First-principles data

With r2SCAN, we obtain for LiScIrAs in F-43m an average volume per atom of 14.9 Å³ per atom. With r²SCAN+rVV10, we obtain for wurtzite GeSi in P6₃mc an average volume per atom of 21.1 Å³ per atom.